DFT results

An isolated sheet of ZrHf2S6 was studied in DFT (r2SCAN), where its E_vac − E_CBM equals 5.2 eV. a (11-20)-oriented GdLaO3 surface in P3m1, #156 (thickness t = 3.8 Å) was studied in DFT (PBEsol), where its E_vac − E_CBM equals 1.6 eV. Within DFT-LDA, a (111)-oriented cuprous oxide surface in Pn-3m, #224 (thickness t = 9.7 Å) is found to have an E_vac − E_CBM of 4.6 eV. Measurements on Cu2O (cuprite, Pn-3m) find an electron affinity of 3.1 eV (300 K, approximate). Within DFT (r2SCAN), a (11-20)-oriented InGaNAs surface in R3m, #160 (thickness t = 3.6 Å) is found to have an E_vac − E_CBM of 3.8 eV. Within DFT (PBE), a (110)-oriented aluminum tantalate surface in C2/m, #12 (thickness t = 10.9 Å) is found to have an E_vac − E_CBM of 3.2 eV. Within DFT (r2SCAN), a (111)-oriented Na2PtH6 surface in Fm-3m, #225 (thickness t = 12.5 Å) is found to have an E_vac − E_CBM of 1.9 eV. Within DFT (PBE), the (100) surface of In4GaBi5 in I-4m2 (4.8 Å film) is found to have an E_vac − E_CBM of 3.9 eV. Within PBE0@PBE, an isolated sheet of WSSe in P-3m1, #164 (4L) is found to have an E_vac − E_CBM of 3.0 eV. Within DFT (PBE), the (100) surface of InGaN2 in Pmn21 (8.5 Å film) is found to have an E_vac − E_CBM of 4.7 eV. Within hybrid DFT (HSE06), the (101) surface of La2O2Te in I4/mmm (3.9 Å film) is found to have an E_vac − E_CBM of 1.2 eV. a (10-10)-oriented wurtzite mercury sulfide surface in P63mc, #186 (thickness t = 3.6 Å) was studied in DFT (PBEsol), where its E_vac − E_CBM equals 4.5 eV. a (11-20)-oriented ordered CdS0.8Se0.2 surface in R3m, #160 (thickness t = 8.3 Å) was studied in DFT (r2SCAN), where its E_vac − E_CBM equals 4.2 eV. Within revPBE, the (11-20) surface of MgCdS2 in R-3m (15.2 Å film) is found to have an E_vac − E_CBM of 4.0 eV. An isolated sheet of boron nitride in P-6m2, #187 (thickness 1 layer) was studied in DFT-LDA, where its E_vac − E_CBM equals 1.5 eV. When BN (cubic, F-43m) is measured, the electron affinity is -0.3 eV. Within HSEsol, V substituting for Hf in a sheet of HfSTe (under +2% of biaxial strain in its plane, 14.3% V) (remark: doubtful: the k-mesh, or the interpolation on it, may be too coarse) is found to have an E_vac − E_CBM of 5.1 eV. a (11-20)-oriented BeSiP2 surface in R3m, #160 (thickness t = 10.8 Å) was studied in DFT (PBEsol), where its E_vac − E_CBM equals 5.2 eV. Within DFT (PBE), a (100)-oriented LaSi2TaO8 surface in I-4m2, #119 (thickness t = 3.4 Å) is found to have an E_vac − E_CBM of 4.8 eV. a (0001)-oriented beta-tin nitride surface in P63/m, #176 (thickness t = 8.6 Å) was studied in DFT (PBEsol), where its E_vac − E_CBM equals 5.7 eV. Within DFT (PBE), a (001)-oriented ordered Ge0.5Si0.5O2 surface in P21, #4 (thickness t = 14.3 Å) is found to have an E_vac − E_CBM of 5.5 eV. a (100)-oriented Cs2Se3 surface in Cmc21, #36 (thickness t = 8.1 Å) was studied in DFT (PBEsol), where its E_vac − E_CBM equals 3.3 eV. An isolated sheet of AuHO2 in Pmn21, #31 (3L) was studied in HSE06@PBE (remark: doubtful), where its E_vac − E_CBM equals 5.0 eV. a (10-10)-oriented ordered Ge0.75Si0.25 surface in P63mc, #186 (H-terminated 10.3 Å slab) was studied in DFT (PBEsol), where its E_vac − E_CBM equals 3.7 eV. a (100)-oriented ordered PbSe0.2Te0.8 surface in C2/m, #12 (thickness t = 19.8 Å) was studied in DFT (PBE), where its E_vac − E_CBM equals 4.0 eV. Within DFT (PBE), a (110)-oriented ordered Sc0.6In0.4N surface in I4/mmm, #139 (thickness t = 9.1 Å) is found to have an E_vac − E_CBM of 3.0 eV. a (100)-oriented Na3HF2 surface in C2/m, #12 (thickness t = 10.0 Å) was studied in SCAN, where its E_vac − E_CBM equals 0.6 eV. The (11-20) surface of Cd2SeTe in P3m1 (4.5 Å film) was studied in PBE+D3, where its E_vac − E_CBM equals 3.6 eV. a (101)-oriented zirconia surface in P42/nmc, #137 (thickness t = 11.8 Å) was studied in DFT (PBEsol), where its E_vac − E_CBM equals 3.2 eV. In experiments on ZrO2 (phase not stated), the electron affinity is 2.07 eV. The (110) surface of Pb3SeTe2 in I4/mmm (12.7 Å film) was studied in DFT (PBEsol), where its E_vac − E_CBM equals 3.7 eV. Within HSE06@PBE, an isolated sheet of ordered SnS0.5Se0.5 in Pmc21, #26 (thickness 1 layer) is found to have an E_vac − E_CBM of 3.0 eV. The (11-20) surface of BaTaSbO6 in P312 (8.1 Å film) was studied in DFT (PBEsol), where its E_vac − E_CBM equals 4.9 eV. a (100)-oriented ScBS3 surface in I-4m2, #119 (thickness t = 6.8 Å) was studied in DFT (PBEsol), where its E_vac − E_CBM equals 5.9 eV. An isolated sheet of HfSSe in P3m1, #156 (3L) was studied in DFT (r2SCAN) (remark: doubtful), where its E_vac − E_CBM equals 5.0 eV.